Calculations on rhombohedral CaNi(CO3)2 [#148] (calculated at 300 K) with r2SCAN+U yield a κ_ph of 6.9 W/m-K, a lattice thermal conductivity without isotope scattering of 6.9 W/m-K, a κ_ph with boundary scattering for 100 nm grains of 5.0 W/m-K, a thermal diffusivity of the lattice of 2.8 mm²/s, a heat capacity at constant volume (C_v) of 2.45 MJ/(m³ K) and a heat-capacity-weighted anharmonic linewidth (% of frequency) of 1.7.
Calculations on SnGeO4 [Cmmm] (at 600 K) with r2SCAN meta-GGA yield a κ_ph of 15 W/m-K, a lattice thermal conductivity without isotope scattering of 15 W/m-K, a κ_ph with boundary scattering for 100 nm grains of 10 W/m-K, a thermal diffusivity of the lattice of 4.2 mm²/s, a heat capacity at constant volume (C_v) of 3.53 MJ/(m³ K) and a heat-capacity-weighted anharmonic linewidth (% of frequency) of 2.5.
With r2SCAN+rVV10, we obtain for Ag2FeSnSe4 [Pmn21] (at 300 K) a κ_ph of 0.73 W/m-K, a lattice thermal conductivity without isotope scattering of 0.74 W/m-K, a κ_ph with boundary scattering for 100 nm grains of 0.59 W/m-K, a thermal diffusivity of the lattice of 0.48 mm²/s, a heat capacity at constant volume (C_v) of 1.54 MJ/(m³ K) and a heat-capacity-weighted anharmonic linewidth (% of frequency) of 5.6.
With r2SCAN+U, we obtain for trigonal Mn4Nb2O9 [#165] (calculated at 300 K) a κ_lat (a axis) of 3.8 W/m-K, a κ_L,b of 3.8 W/m-K and a lattice thermal conductivity κ_l in the c direction of 4.6 W/m-K.